DFT results

When chd* → cyclo[CH2CHCHCHCHCH]* + H* over molybdenum (110) precovered with 10.7 oxygen atoms per nm² (1.12 nm² cell, chd: 1,3-cyclohexadiene) is calculated with RPBE//rev-vdW-DF2 (remark: the layer has a lower arrangement that the search missed; the layer rearranges into a higher form than its reference, and a lower one may exist), the transition-state destabilisation relative to the clean surface, both energies referenced to the gas (positive = less stable) is 1.01 eV.

We ran r2SCAN+rVV10 on rev-vdW-DF2 geometries on an ordered monolayer of the carboxylic acid C7H6O2 (R-COOH → RCOO* + ½ H2, R = phenyl) on clean Cu(110) (grafting density 4.46 molecules/nm², 2 per simulation cell) (remark: not checked against measurements) and found that its work function of the unfunctionalized surface is 4.56 eV.

When the reaction Si2H6* → 2 SiH3* on Ni/Si-terminated NiSi(111) precovered with 0.6 iPr-dad per nm² (1.54 nm² cell, iPr-dad: 1,4-diisopropyl-1,4-diazabutadiene) is calculated with harmonic transition-state theory on RPBE//rev-vdW-DF2, the log₁₀(k_−1/s⁻¹), reverse step, per site with θ = 1 for each reacting adsorbate, T = 300 °C is -7.5 and the log10(sr) at 300 °C, with sr the reactive sticking coefficient without blocking by the layer is -13.0.

When the Rh_i defect in gallium nitride (GaN) (charge 0, spin 1/2, about C1 symmetry, nucleus: Ga with 4 N at 1.91 to 2.04 Å and 1 Rh at 2.50 Å, 2.5 Å from the atom with the most spin) is calculated with hybrid DFT (HSE06) (remark: the isotropic part lacks core polarization), the ⁶⁹Ga principal hyperfine coupling constant (smallest in magnitude) is -37.7 MHz, the gallium-69 hyperfine parameter along the principal axis of second-strongest coupling is -49.2 MHz and the gallium-69 hyperfine parameter along the principal axis of strongest coupling is -51.1 MHz.

When the Li_Ga defect in gallium phosphide (GaP) (spin magnetic moments of 1 and 0 μB in charge states -1 and -2, respectively) is calculated with DD-r2SCAN, the generalised configuration coordinate offset ΔQ between the -1 and -2 charge states is 1.67 amu^½ Å and the maximum ionic displacement between the -1 and -2 charge states is 0.13 Å.

When one H2 molecule on free-standing monolayer 1H-MoSe2 with a vacancy of one Mo and three of its Se neighbours (cut from the upper face) (in its physisorption well on the upper side) is calculated with HSE06-D3(BJ) on r2SCAN+rVV10 geometries (remark: the defect has reconstructed, with an atom moved to another site; the molecule can also react with the sheet), the calculated Γ-point energy gap Eg in a supercell with 77 sheet atoms is 1.30 eV.

We ran hybrid DFT (HSE06) on the Si_Al-C_N complex in aluminum nitride (AlN) (charge +1, spin 1/2, about Cs symmetry, nucleus: Al with 4 N at 1.88 to 1.94 Å, 2.95 Å from the atom with the most spin) (remark: the isotropic part lacks core polarization) and found that its a_iso(²⁷Al) is 6.99 MHz and its b(²⁷Al) = (A∥ − A_iso)/2 is 0.36 MHz.

When an O atom (bonded to 1 In, 2 Ga and 1 Zn; 2.54 Å from the defect) at interstitial H (charge -1; as H on metal; nearest metals Ga at 1.6 Å, Zn at 1.8 Å, Ga at 3.1 Å, In at 3.2 Å and Ga at 3.3 Å) in amorphous 1:3:2 indium-gallium-zinc oxide is calculated with DFT (r2SCAN) (remark: such values missed their lab check; a learned potential made the glass; usually not the lowest form at this charge), the ¹⁷O quadrupolar coupling constant C_Q is 1.43 MHz and the EFG asymmetry parameter η is 0.78.

When a Ga atom (bonded to 4 O at 1.83 to 1.87 Å) in amorphous In-Ga-Zn oxide (In:Ga:Zn = 3:2:1) (defect-free, quenched sample 6) is calculated with r2SCAN with semicore states (remark: such values missed their lab check; a learned potential made the glass), the ⁷¹Ga C_Q is -13.7 MHz.

We ran DFT (LDA) on the Ba4Hf3O10 member of the Ruddlesden-Popper homologous series (stress-free I4/mmm crystal, undistorted RP cell directions, a no longer than b) (remark: the same calculation in r2SCAN+rVV10 missed its lab check; its symmetry isn't settled) and found that its proportion of the ionic dielectric response along a arising from the soft phonon is 0.36 and its fractional soft-mode contribution to ε_ion along b is 0.36.

We ran r2SCAN+rVV10 on rescaled rev-vdW-DF2 geometries on P out-diffusion at the Co/Si-terminated CoSi2(110) surface (θ_P = 1.2 nm⁻², IS: lowest subsurface minimum at depth ≤ 2.15 Å, FS: lowest on-surface minimum) (remark: not checked against measurements; the saddle leads to a state with a displaced host atom; not the effective barrier, as the route passes a lower minimum that would trap the atom) and found that its ETS − EIS without zero-point energy is 0.13 eV.

When the recoil ejection of H2O from the surface of α-cristobalite SiO2(101) with 4.9 single silanols per nm², then modified (added HCl: 1.2 per nm²) (kick along the outward normal to the group H2O as a whole, which has 1 O-Si bond to the surface and whose O lies 1.40 Å below the highest atom, 1.63 nm² cell at 0 K, one trajectory after a recoil of 7.274 eV) is calculated with r2SCAN molecular dynamics (remark: may be off, as the trajectory didn't conserve energy well), the vertical displacement of H2O at 6.38 fs is 0.53 Å, the vertical displacement of H2O at 13.99 fs is 1.01 Å, the vertical displacement of H2O at 24.44 fs is 1.50 Å, the vertical displacement of H2O at 39.95 fs is 2.04 Å, the vertical displacement of H2O at 56.24 fs is 2.50 Å and the vertical displacement of H2O at 76.67 fs is 3.01 Å.

When the reaction Zn-O + HF → Zn-F + H-O of one molecule with one Zn-O bond in amorphous ZnSnO3 (at one 2 Å bond picked for a low transition state and for a low product, with the attacked Zn bonded to 4 O, and the leaving O to 1 Zn and 2 Sn at angles of 102° and 117° to the bond, before the molecule comes) is calculated with r2SCAN+rVV10 (remark: a learned potential made the glass), the net atomic charge on the attacked Zn (Bader) is 1.34 e and the Bader charge of the leaving oxygen is -1.28 e.

When an O atom (bonded to 3 In and 1 Zn; 2.89 Å from the defect) at an O vacancy with one H 3.7 Å away (charge -1; as H on metal; the missing O was bonded to 3 In; the metals nearest to the vacant site are In at 1.9 Å, In at 2.0 Å, In at 2.4 Å, In at 2.7 Å and Zn at 4.0 Å) in amorphous indium zinc oxide with an atomic In:Zn ratio of 5:1 is calculated with LAK on r2SCAN geometries (remark: such values missed their lab check; a learned potential made the glass; the structure isn't a minimum in HSE06; it may ionize in a larger cell; metals trap two of the electrons, and in HSE06 such forms are almost never as stable as charge +1), the ¹⁷O quadrupolar coupling constant C_Q is 1.18 MHz.

We ran DFT (r2SCAN) on a Zn atom (bonded to 4 O; 2.67 Å from the defect) at interstitial H (charge +1; as a hydroxyl; nearest metals Zn at 2.5 Å, Ga at 2.5 Å, Zn at 2.5 Å, Zn at 2.6 Å and Zn at 2.7 Å) in amorphous Ga-Zn oxide (Ga:Zn = 1:5) (remark: such values missed their lab check; a learned potential made the glass) and found that its ⁶⁷Zn C_Q is 32.0 MHz and its EFG asymmetry parameter η is 0.22.

We ran DFT-PBEsol on Nb migration along the Σ5 (210)[001] symmetric tilt grain boundary in fcc Rh (remark: the same calculation in r2SCAN missed its lab check) and found that its activation enthalpy of diffusion in the [001] direction, including any defect formation enthalpy is 2.33 eV, its activation enthalpy of diffusion in the [1-20] direction, including any defect formation enthalpy is 2.65 eV, its change in diffusion activation energy from bulk to boundary (direction of lowest activation energy) is -1.70 eV and its ΔQ + E_seg for the direction of lowest activation energy, with ΔQ = Qgb − Q_bulk is -1.87 eV.